DFT results

According to DFT (PBEsol), a neutral Mo vacancy in V2MoRu3 in P4/mmm (24-atom cell, from the pure elements) has a formation energy of 2.33 eV.
At the DFT (r2SCAN) level, a substitutional Ta impurity at the Hf site (TaHf) (next to 4 C and 2 N) in CHf2N2Nb in I4mm, tetragonal (1 of 10 replaced) shows a lattice constant a of 3.187 Å, a lattice constant c of 13.61 Å, a mean distance from the doped site to its 6 nearest neighbours of 2.248 Å and a change in volume per atom of -0.682 %.
At the DFT (r2SCAN) level, the (100) surface of Nb2Pd in I4/mcm (12.6 Å film) shows a surface energy of 2.00 J/m2.
At the DFT (r2SCAN) level, ordered Zn0.2Hg0.8Se0.4Te0.6 in Cm, monoclinic shows a density of 7.431 g/cm³, a mean distance to the nearest neighbour of 2.671 Å, a lattice constant a of 23.30 Å, a lattice constant b of 4.455 Å, a lattice constant c of 6.292 Å and a β of the conventional cell of 105.5 °.
According to hybrid DFT (HSE06), a film, in (10-11) orientation, of Mn3Sn2 (~9 Å thick, outermost Sn replaced by Ga) (remark: doubtful: the result may owe much to the strain of another method's geometry) has a magnetic moment of 2.12 μB/atom.
At the hybrid DFT (HSE06) level, Bi2MgO4 (010) in C2/m, monoclinic (t_film = 6.7 Å) shows an ionization potential of 6.03 eV.
According to hybrid DFT (HSE06), S substituting for N in Ba4N2FBr in R-3m (1 in 8) (remark: doubtful: it includes the strain energy of another functional's geometry) has a substitution energy of -2.19 eV.
At the HISS level, the (10-10) surface of Mg3Y3Cu2Ga in P-62m (6.4 Å film) shows a density of states within about 0.2 eV of the Fermi level of 0.756 states/eV per atom.
According to DFT (LDA), a substitutional Te impurity at the O site (TeO) in wurtzite OZn (1 of 24 replaced) has a computed widest gap near the Fermi level of 0.415 eV and a computed gap between filled and empty levels of 0.415 eV. When undoped OZn (P63mc) is measured, the band gap is 3.37 eV (300 K).
At the DFT (LDA) level, MgPd2Sb (110) in Fm-3m, cubic (t_film = 6.8 Å) shows a work function of 4.65 eV.
According to DFT (r2SCAN), BaSr2Cu3As3 in R32 has a formation energy of -0.91 eV/atom.
According to DFT (r2SCAN), ordered YAgSe0.25S0.75Te in Pm, monoclinic has a volume of 26.2 Å³/atom.
At the PET-MAD-S 1.6+D3(BJ) (machine-learned potential) level, BiSb11Te12 in C2/m (far pair) shows an interaction energy of the pair (negative for attraction) of 0.004 eV.
At the DFT (PBEsol) level, Pt3Ti2Zn2 in R-3m, rhombohedral shows a density of states within about 0.2 eV of the Fermi level of 0.580 states/eV per atom.
According to DFT (PBEsol), a substitutional Br impurity at the O site (BrO) (next to 1 Sn) in K2NiF4-type Ba2O4Sn (1 of 20 replaced) has a substitution energy of 3.32 eV.
According to DFT (r2SCAN), K3Sb2 (110) in C2/c, monoclinic (t_film = 19.3 Å) has a surface energy of 0.21 J/m2.
According to DFT (PBEsol), neutral antisite In on the Sc sublattice (InSc) in In2SSc2 in R-3m, rhombohedral (35-atom host supercell) has a density of states within about 0.4 eV of the Fermi level of 0.576 states/eV per atom.
At the MS-PBEl level, a substitutional Ru impurity at the Co site (RuCo) (site 1 of 3) in B4Co5La2 in Fmmm, orthorhombic (1 of 15 replaced) (remark: doubtful: it includes the strain energy of another functional's geometry) shows a substitution energy of -0.49 eV.
According to DFT (r2SCAN), a film, in (100) orientation, of Ir8Rh (around 8 Å thick, {110} surface in the parent cubic setting) has a density of states within about 0.2 eV of the Fermi level of 1.143 states/eV per atom.
At the hybrid DFT (HSE06) level, IrSnU (10-10) in P-62m, hexagonal (t_film = 6.3 Å) shows a work function of 3.20 eV.
According to MS1, HfO2 (100) in Pmn21, orthorhombic (t_film = 5.1 Å) has an electron affinity of 2.14 eV. Experiment gives HfO2 (phase not stated) an electron affinity of 2.5 eV.
According to DFT (r2SCAN), a neutral Nb vacancy (VNb) (12-fold site) in As2FeNb6 in P31m, trigonal (supercell size: 27 atoms, reference: pure elements) has a formation energy of 2.22 eV.
At the HISS level, a substitutional Hg impurity at the Cd site (HgCd) (site 2 of 3) in ordered Cd0.6Zn0.4S0.6Te0.4 in Cm, monoclinic (1 of 9 replaced) shows a computed widest gap near the Fermi level of 1.746 eV and a computed gap between filled and empty levels of 1.746 eV.
According to OFR2, a neutral Al vacancy (VAl) (site 2 of 3) in Al3Ti2Zn3 in Pmmm, orthorhombic (supercell size: 32 atoms, reference: pure elements) (remark: doubtful: it includes the strain energy of another functional's geometry) has a formation energy of 2.17 eV.
According to r2SCAN+D3(BJ), HfTaPtS6 in Cm has a volume of 20.3 Å³/atom.
According to DFT (LDA), ordered Mg1.5Cd0.5SnO4 in Pm, monoclinic (remark: doubtful: it includes the strain energy of another functional's geometry) has an energy of mixing from Cd2SnO4 and Mg2SnO4 in the Pbam structure of 19.59 meV/atom.
According to DFT (PBEsol), a substitutional Zn impurity at the Ga site (ZnGa) in Cu2GaLa2 in P4/mbm, tetragonal (1 of 6 replaced) has a substitution energy of 0.64 eV.
According to DFT (r2SCAN), S4Zr5 in I4/m, tetragonal has a volume of 20.6 Å³/atom.
At the DFT (PBEsol) level, CsRbK2Pt2Te4 in C2 (remark: doubtful) shows a static dielectric constant of 11.6.
At the WC level, W substituting for V in sulvanite-type Cu3VTe4 in P-43m (1 in 4) (remark: doubtful: it includes the strain energy of another functional's geometry) shows a substitution energy of 1.95 eV.
At the RS-DDH level, neutral interstitial Br (Br_i) in AuBr3Rb4 in Cmmm, orthorhombic (32-atom host supercell) shows a computed gap between filled and empty levels of 2.582 eV, a net spin moment of the cell of 1 μB and a largest spin moment on one atom of 0.173 μB.
According to hybrid DFT (HSE06), HfMoSi (10-10) in P-62m, hexagonal (t_film = 12.1 Å) has a density of states within about 0.2 eV of the Fermi level of 0.530 states/eV per atom.